DFT results

bare Si0.5Ge0.5(100) in the p(2×2) buckled-dimer reconstruction
functional: HSE06 ΔSCF on r2SCAN+rVV10 geometries
remark: one random arrangement of the alloy; a 3p hole stands in for the 3d one
BE(Ge 3d5/2) relative to E_vac for interior atoms ~4 Å beneath the surface (single-line experimental calibration): 33.94 eV

α-cristobalite SiO2 (101) with silanol number αOH = 4.9 nm⁻² (single silanols), Ge atom (in Cl3GeH2HfO3; bonded to 3 O, and to O of the surface) of the adsorbed product of the step Ge-O-H* + HfCl4 → Ge-O-HfCl3* + HCl (earlier: GeCl4 binds at O-H and loses Cl as HCl, then H2O replaces the grafted group's Cl with OH, releasing HCl (three times)), coverage 0.61 per nm²
functional: HSE06 ΔSCF on r2SCAN+rVV10 geometries
remark: its lab check passed, but had no case like this; a 3p hole stands in for the 3d one; the product may have lower forms
Ge 3d5/2 binding energy (referenced to the vacuum level of the adsorbate-free surface, calibrated to one measured line): 37.93 eV